Simulation summary

Q: What does r2SCAN+rVV10 give for TiScTe in Pnma, no. 62 (remark: the magnetic order is undecided)?
A: The net spin moment is 0.0 μB/atom.